Calculated properties

Compound, Space group, Functional, Result
Li3PS4, Pmn21, r2SCAN with spin–orbit coupling, spin-orbit-induced spin splitting in the valence band 0.00 meV; SOC-induced conduction-band spin splitting 0.00 meV
SrPb2Br6 (strontium lead bromide), R-3m, HSE, computed band gap 3.33 eV
Ca3Zn2Al9 intermetallic, Immm, r²SCAN, modulus of rigidity 42.1 GPa; modulus of elasticity in tension 103 GPa; ν 0.22; density 2.97 g/cm3; K 61.9 GPa; elastic anisotropy index Aᵁ 0.07
Rb3PbPu3S8 (rubidium lead plutonium sulfide), R-3m, r2SCAN+rVV10, size of the spin moment per plutonium atom with spin-orbit interaction included 4.08 μB; net spin moment with SOC 12.54 μB per formula unit
NbRhIrCu, F-43m, r²SCAN, real part of the dielectric constant at a wavelength of 633 nm 9.5; ε″(633 nm) 28
Sc(O2)(PO4), P21/c, r2SCAN shifted to the HSE06 gap, "refractive index n along [010] at λ = 589 nm 1.50; index of refraction at 589 nm along a principal axis tilted 45° from a 1.54; refractive index (589 nm, 16° from c) 1.57"
RhTi2S4, C2/m, r²SCAN, B0 109 GPa
Ac2CuMnO6 (actinium copper manganese oxide), C2/m, HSE, size of the largest magnetic moment inside any manganese atomic sphere 2.71 μB; size of the largest magnetic moment inside any copper atomic sphere 0.79 μB
CrAsTe, Pca21, r²SCAN, Curie point 472 K; mean-field critical temperature 618 K; θCW 618 K; magnon bandwidth 156 meV; stiffness constant D in the magnon dispersion E = Dq² 343 meV Å²; exchange stiffness coefficient 6.3 pJ/m
BaPtO3 (barium platinum oxide), C2/m, r²SCAN, minimum platinum–oxygen bond distance d_min 2.02 angstrom; minimum barium–oxygen bond distance d_min 2.53 angstrom
La3MgAl2, P-3m1, r²SCAN, EFG tensor eigenvalue Vzz for Mg -0.05 ×10²¹ V/m²; asymmetry parameter η of the Mg EFG tensor 0.00; magnitude of the Mg quadrupole coupling constant 0.229 MHz; highest Mg NQR frequency 0.069 MHz
TcBr4 (technetium bromide), Pbca, r2SCAN+rVV10, "largest sphere-integrated spin magnetic moment 1.98 μB; altermagnetic stabilisation energy, min E_other − min EAM -4.3 meV per magnetic atom"
HoRhZn, Pnma, r²SCAN, CIELAB lightness L* 80; a* coordinate in CIELAB color space 0.00; b* (CIELAB color) 2; CIELAB chroma C* 2
low-temperature orthorhombic ammonia borane (NH3BH3), -, r2SCAN+rVV10 shifted to the HSE06 gap, photon energy hν at the 1 per micron onset of direct absorption 7.70 eV; computed energy difference ΔE (absorption onset minus band gap) 0.28 eV; photon energy hν at the 10 per micron onset of direct absorption 8.11 eV; direct optical absorption coefficient α at λ = 589 nm 0.00 per μm; ideal solar cell efficiency for a 0.5 μm thick absorber with direct absorption only 0.0 %
MnTiN2, Pnma, r²SCAN, average Bader volume of Mn 9.6 Å³; average Bader volume of Ti 8.1 Å³; average Bader volume of N 13.3 Å³
MgZr4S8 (magnesium zirconium sulfide), C2/m, HSE, computed band gap 0.00 eV